Calculated properties

* Mo2Zn, (10-10) film, about 12 Å thick ({211} on the underlying cubic axes): MGGAC work function φ 3.90 eV
* La$_{5}$GaSe$_{4}$(1 0 0) slab (I4/m, tetragonal), film thickness 4.8 Å: r2SCAN work function φ 2.62 eV